First-principles data

Calculations on C18H10Cl2 (P-1) (at 2 GPa) with r²SCAN+D3(BJ) (remark: doubtful: two programs disagree under rVV10) yield a conduction-band effective mass of 4.07 m_e. Calculations on Bi2Se3 (P21/m) with r2SCAN yield a conduction-band effective mass of 0.20 m_e. In the lab, Bi2Se3 (R-3m) shows an electron mass of 0.16 m_e (density-of-states, from transport, extrapolated to band edge). Calculations on KNa2PO4 (I-42m) with r2SCAN yield a conduction-band effective mass of 0.50 m_e. With r2SCAN, we obtain for Ba2TlNbO6 (R-3) a conduction-band effective mass of 0.35 m_e. With PBEsol, we obtain for Cd5ZnS2Te4 (Cm) a conduction-band effective mass of 0.07 m_e. With PBEsol, we obtain for rubidium lanthanum sulfide (RbLaS2) (R-3m) (on the lattice of RbLaSe2) a conduction-band effective mass of 0.76 m_e. With TASK, we obtain for GeBi2Te4 (R-3m) (-2.4% uniaxial strain along [11-20]) a conduction-band effective mass of 0.20 m_e. Calculations on the Li-V-Rh-Tl compound LiVRhTl (F-43m) with r2SCAN (remark: doubtful) yield a conduction-band effective mass of 0.69 m_e. Calculations on RbLi2BrCl2 (Immm) (+1.6% uniaxial strain along [010]) with r²SCAN+rVV10 yield a conduction-band effective mass of 0.40 m_e. With r2SCAN, we obtain for aluminum selenide (Al2Se3) (Pna21) (remark: doubtful) a conduction-band effective mass of 0.17 m_e. Calculations on Mg2CdS2Te (Cmc21) (+3% biaxial strain in the (001) plane) with PBEsol yield a conduction-band effective mass of 0.19 m_e. With rVV10, we obtain for P4SO6 (P21/c) (at 3 GPa) a conduction-band effective mass of 1.27 m_e. With r²SCAN+D4, we obtain for C7H8S (P21) (+3.6% biaxial strain in the (010) plane) a conduction-band effective mass of 1.41 m_e. With LDA, we obtain for LiBSe2 (I-42d) (-1.5% uniaxial strain along [001]) a conduction-band effective mass of 0.39 m_e. With PBEsol, we obtain for C10H8As3O6Nb (C2) a conduction-band effective mass of 0.99 m_e. Calculations on Hf2PtS2Se4 (Cm) (-2% uniaxial strain along [001]) with r²SCAN+D3(BJ) yield a conduction-band effective mass of 1.36 m_e.